Formula & System & Functional & Remark & Result \\
\hline
low-density a-InGaZnO$_4$ model with ρ = 5.24 g·cm⁻³ & O atom (bonded to 3 Zn; 2.96 Å from the defect) at an O vacancy holding one H (charge +1; as H on metal; the missing O was bonded to 1 In, 1 Ga and 1 Zn; nearest metals Zn at 1.8 Å, In at 2.0 Å, Ga at 2.8 Å, Zn at 3.0 Å and Zn at 3.3 Å) & LAK on r2SCAN geometries & such values missed their lab check; a learned potential made the glass; the structure isn't a minimum in HSE06; the sign means little, as η is near 1 & ¹⁷O NMR quadrupolar coupling parameter C_Q -2.89 MHz \\
formation of TiCpCl2* and AlCl₃* from TiCpCl3* and AlCl₂* on the Al-terminated γ-TiAl(110) slab & - & rev-vdW-DF2 & the program warned about an electronic state; the saddle is only one stage's, and another may be higher; DFT didn't follow the whole path & breaking Ti-Cl bond distance at the TS 2.34 Å; r(Cl···Al) of the newly forming bond in the transition structure 2.95 Å; magnitude of the imaginary vibrational wavenumber at the saddle point, slab kept rigid 35 cm⁻¹; Bader charge on the adsorbate in the transition state (net) -1.35 e; zero-point energy contribution to the forward activation barrier 0.00 eV \\
cubic Y$_2$O$_3$ & boron-on-yttrium substitution, lattice site of multiplicity 8 and Wyckoff letter a, bonded to 6 O, bond lengths averaging 2.28 Å & DD-RSH-CAM & - & ZPL energy for electron capture by the +1 charge state 4.69 eV; Franck–Condon shift for electron capture at charge +1 1.45 eV; average phonon energy for electron capture in charge state +1 49 meV; lower bound on the Huang–Rhys factor S for electron capture in charge state +1 29.7; classical barrier for nonradiative electron capture in the +1 charge state 1.82 eV; E$_{em}$ (radiative e⁻ capture, initial charge +1) 3.25 eV \\
4H-SiC(0001), with one H on each top Si atom & F atom (in CHF2; bonded to C; one of 2 alike) of reacted CF2 (turned into CHF2 (with H from the slab, on Si)), coverage 1.02 per nm² & r2SCAN+rVV10 & other products may be lower & bonded F–C distance 1.38 Å; height above the topmost non-hydrogen atom of the adsorbate-free surface 2.5 Å \\
gas-phase dissociation Rh(MeCp)(C2H4) → Rh(MeCp) + C2H4 & - & B2GP-PLYP-D3(BJ)//ωB97X-D3(BJ) & not checked against measurements & ΔE$_{diss}$(0 K) 2.27 eV \\
amorphous mixed oxide of indium, gallium and zinc in the atomic proportions 1:3:2 & O atom (bonded to 1 In, 1 Ga and 2 Zn; 2.01 Å from the defect) at interstitial H (charge +1; as a hydroxyl; nearest metals Zn at 2.4 Å, Zn at 2.5 Å, In at 2.6 Å, Ga at 2.6 Å and In at 2.7 Å) & DFT (r2SCAN) & not checked against measurements; a learned potential made the glass; without the cell's charged background, about 0.2 eV higher per unit of positive charge; with the core hole its sign may differ & initial-state ΔBE(O 1s) vs. the O mean in the defect-free film -0.43 eV; O 1s BE shift (initial state only, same atom, defective minus pristine) 0.00 eV \\
gaseous IrOF4⁺ & singlet, cation of: tetrafluorooxoiridium & B2GP-PLYP-D3(BJ)//ωB97X-D3(BJ) & - & electronic energy of the triplet state with respect to the singlet state 1.03 eV \\
gas-phase reaction Rh(cod)Cp → RhCp + cod & cod: 1,5-cyclooctadiene & r2SCAN-D4//PBE0-D3(BJ) & not checked against measurements & ΔH$_r$(T = 298 K) 381.9 kJ mol⁻¹ \\
the gas-phase dissociation TaCl4(acac)⁻ → TaCl4 + acac⁻ & acac: acetylacetonato & ωB97M-V//ωB97X-D3(BJ) & not checked against measurements & 0 K dissociation energy 3.77 eV \\
amorphous mixed oxide of indium, gallium and zinc in the atomic proportions 3:2:1 & O vacancy holding one H (charge 0; as H on metal; the missing O was bonded to 1 In, 1 Ga and 1 Zn; nearest metals Zn at 1.9 Å, Ga at 1.9 Å, In at 2.2 Å, Ga at 3.3 Å and Ga at 3.8 Å) & LAK on r2SCAN geometries & not checked against measurements; a learned potential made the glass; this form is never the stable one in HSE06 & standard deviation of the full EPR spectrum due to In, Ga and H hyperfine splittings 287.2 mT; rms width of the whole ESR spectrum from In, Ga and H hyperfine coupling with the dominant nucleus omitted 184.9 mT; effective fraction of the ~170-atom cell over which the spin is delocalised (participation ratio) 0.050 \\
isolated neutral Zn–Re atom pair & lowest state found, positive when the dipole vector (− to +) points toward Re & scalar-relativistic r2SCAN & - & dipole moment at a separation of 0.35 Å -0.64 D; dipole moment at a separation of 0.4 Å 0.95 D; dipole moment at a separation of 0.45 Å 2.12 D; dipole moment at a separation of 0.5 Å 3.43 D; dipole moment at a separation of 0.6 Å 4.57 D; dipole moment at a separation of 0.7 Å 4.02 D \\
a-Si$_2$N$_2$O & reaction Si-N + H2O → Si-OH + H-N of one molecule with one Si-N bond, for cleavage of one 1.88 Å bond selected for a low transition-state energy, where the attacked Si has 4 N neighbors and the departing N has 3 Si neighbors, with angles of 89° and 156° to the bond at that N & rev-vdW-DF2 on r2SCAN+rVV10 geometries & barely checked against measurements; a learned potential made the glass; other bonds change too; probably about 0.2 eV too low, to judge by coupled cluster on molecules & saddle-point energy (isolated molecule + pristine glass taken as zero) 0.31 eV; E$_{act}$ with respect to the molecule's most favorable state next to the bond 0.16 eV \\